Computed values

Task: estimate the r²SCAN+SOC result for AlAg<sub>12</sub>Mg<sub>3</sub> [P4/mmm].
Answer: electronic DOS in a window of about ±0.4 eV centered on the Fermi energy 0.290 states/eV per atom

Task: estimate the HSE result for a neutral W-on-Al antisite in AlWNb<sub>2</sub>C<sub>2</sub> [P6<sub>3</sub>mc] (periodic cell with 48 atoms).
Answer: electronic DOS in a window of about ±0.4 eV centered on the Fermi energy 0.317 states/eV per atom

Q: What does HSE give for La4Cu8Ge2SbP5 [Fmm2]?
A: The electronic DOS in a window of about ±0.4 eV centered on the Fermi energy is 0.123 states/eV per atom and the energy relative to the composition-weighted average of La<sub>2</sub>Cu<sub>4</sub>GeSb<sub>3</sub> and La<sub>2</sub>Cu<sub>4</sub>GeP<sub>3</sub> in their P-4m2 forms is 7.501 meV/atom.

Q: What does GGA-PBEsol give for SnFe<sub>6</sub> [C2/m]?
A: The electronic DOS in a window of about ±0.4 eV centered on the Fermi energy is 0.825 states/eV per atom, the spin polarization near the Fermi level is -5.45 % and the highest spin magnetic moment among all atomic sites is 2.394 Bohr magnetons.